Computed values

Compound; System; Theory; Remark; Result
otherwise H-covered Si(111); band of the twist of SiH2 bonded to Cl and Si (one mode per cell) at the reacting site after the step SiH2Cl2(g) → SiH2Cl* + Cl* (at two neighbouring top atoms (bare Si and bare Si)), 1.2 nm² cell; PBEsol; "not checked against measurements; the product may have lower forms; rough, from few k-points"; IIR per cell (in-plane, x + y) 16 km/mol
α-cristobalite SiO2(101) with 4.9 single silanols per nm²; band of the symmetric C-H stretch of CH3 bonded to Mo (one mode per cell) at the reacting site after the step O-MoCl4* + AlMe3 → O-MoMeCl3* + AlMe2Cl (earlier: MoCl5 binds at O-H and loses Cl as HCl), 1.6 nm² cell; rev-vdW-DF2; "not checked against measurements; the product may have lower forms"; integrated IR absorption intensity per cell, polarised along the surface normal 1.1 km/mol
β-Si3N4(0001) with NH2 and NH coverages of 6.0 and 6.0 nm⁻²; band of the antisymmetric N-H stretch of weakly hydrogen-bonded NH2 bonded to Si (one mode per cell) at the reacting site after the step N-H* + N-Hf(NH2)3* → (N)2Hf(NH2)2* + NH3 (earlier: HfCl4 binds at N-H and loses Cl as HCl, then NH3 replaces the grafted group's Cl with NH2, releasing HCl (three times)), simulation cell of 1.5 nm²; r²SCAN+rVV10; "not checked against measurements; the product may have lower forms"; integrated IR absorption intensity per cell, polarised along the surface normal 2.4 km/mol
amorphous InGaZnO4 with 6.9 OH/nm²; band of the O-H stretch of OH bonded to Ga (one mode per cell) at the reacting site before the step O-SiH2(NEt2)* + H2O → O-SiH2(OH)* + HNEt2 (earlier: SiH2(NEt2)2 binds at O-H and loses NEt2 as HNEt2), simulation cell of 1.2 nm²; PBEsol; "not checked against measurements; one small patch, and a learned potential made the glass"; integrated IR absorption intensity per cell, polarised along the surface normal 2.8 km/mol
hydroxylated α-Al2O3(0001), with 15.3 bridging OH per nm²; band of the Al-O stretch of OH bonded to two Al and Ru (one mode per cell) at the reacting site after the step Ru(chd)(CO)3 → Ru(chd)(CO)2* + CO (chd = 1,3-cyclohexadiene), 1.4 nm² cell; r²SCAN+rVV10; "not checked against measurements; the product may have lower forms; less sure, as it couples to atoms that were held"; integrated IR absorption intensity per cell, polarised along the surface normal 0.6 km/mol
pristine Mo(110) slab; band of the symmetric C-H stretch of CH3 bonded to three Mo (one mode per cell) at the reacting site after the step OMe* → O* + CH3* (earlier: OMe is adsorbed alone), simulation cell of 1.1 nm²; r²SCAN+rVV10; "not checked against measurements; the product may have lower forms"; integrated IR absorption intensity per cell, polarised along the surface normal 0.1 km/mol